Computed values

F-43m InP host with titanium incorporated at 3.12% of the indium lattice positions (6.1×10²⁰ cm⁻³), neutral dopants in periodic images, cell of undoped host at r2SCAN+rVV10, -42m, no SOC | LAK on r2SCAN geometries (remark: not checked against measurements; another form is close in energy, and other methods may prefer it) | mean energy of the minority-spin Ti d level in the conduction band relative to the VBM: 2.39 eV | bottom of the Ti d level in the conduction band in the minority-spin channel, referenced to the valence band maximum: 1.94 eV | upper edge of the minority-spin Ti d resonance in the conduction band relative to the VBM: 3.08 eV | fractional occupation of the conduction-band Ti d level in the minority spin channel: 0.0 % | share on Ti of the minority-spin Ti d level in the conduction band: 55 %